DFT results

Calculations on Pb2MgS3 (space group P-3m1, trigonal) with HSE yield a computed smallest direct gap of 1.416 eV. With GGA-PBEsol, we obtain for GeSe2 (space group I-42d, tetragonal) (under biaxial strain of +1.5% in the (110) plane) a computed smallest direct gap of 1.614 eV. Measurements on unstrained GeSe2 (P21/c) find a band gap of 2.5 eV (crystalline). Calculations on ordered ZnS0.6Te0.4 (space group C2, monoclinic) (uniaxial strain ∥ [010]: -1.5%) with r²SCAN yield a computed smallest direct gap of 2.070 eV. With r²SCAN, we obtain for NaPbSeCl (space group R3m, rhombohedral) a computed smallest direct gap of 2.421 eV. With vdW-DF-cx, we obtain for Rb2HfCl2I4 (space group C2/m, monoclinic) (uniaxial strain ∥ [100]: +0.5%) a computed smallest direct gap of 2.256 eV. Calculations on In2GaP3 (space group I-4m2, tetragonal) (at 8 GPa) with mTASK yield a computed smallest direct gap of 2.394 eV. Calculations on RbMgN3O6 (space group R3, rhombohedral) (fixed CsMgN3O6 cell) with HSE yield a computed smallest direct gap of 4.698 eV. With HSE, we obtain for AgBC4N4 (space group P-43m, cubic) a computed smallest direct gap of 6.091 eV. With r2SCAN50+SOC, we obtain for TiSiO4 (space group C222_1, orthorhombic) (fixed SnSiO4 cell) a computed smallest direct gap of 9.972 eV. Calculations on InAlN2 (space group P3m1) (at 2.5 GPa) with r²SCAN yield a computed smallest direct gap of 1.421 eV. In the lab, Al0.5In0.5N (alloy, wurtzite, P63mc) shows an optical gap of 2.56 eV (film, sputtered on sapphire, degenerate n-type 10^20-10^21 cm-3, Burstein-Moss shifted). Calculations on Ba2SrCl6 (space group P-62m) (+4.5% shear strain between [1-100] and [0001]) with B3LYP yield a computed smallest direct gap of 6.045 eV. With LC-ωPBE, we obtain for cubic Ca2Ge (under biaxial strain of +0.75% in the (001) plane) a computed smallest direct gap of 5.062 eV.